Calculated properties

Compound & Symmetry & Case & Method & Remark & Relative energy ΔE with respect to the most favorable terrace site [eV] \\
\hline
Ru & P63/mmc & adsorbed atomic I on the (0001) surface, unreconstructed, with the B step (close-packed, with a triangular microfacet), on the vicinal (01-19) surface with terraces 10.5 Å wide on average, between A and B steps in turn, one I per 8.1 Å of step, with I at the step, in an fcc hollow, bonded to 2 Ru of the step's edge and 1 Ru of the terrace & GGA-PBEsol & not checked against measurements & -0.18 \\